Calculated properties

LAK on r2SCAN geometries predicts that an O atom (bonded to 2 In and 1 Ga; 2.91 Å from the defect) at interstitial H (charge -1; as a hydroxyl; nearest metals Zn at 2.6 Å, In at 2.8 Å, In at 2.8 Å, Zn at 2.9 Å and Zn at 3.1 Å) in low-density a-InGaZnO4 (ρ = 4.75 g/cm³) (remark: such values missed their lab check; a learned potential made the glass; it may ionize in a larger cell; metals trap two of the electrons, and in HSE06 such forms are almost never as stable as charge +1) has a ¹⁷O NMR quadrupolar coupling parameter C_Q of 4.06 MHz.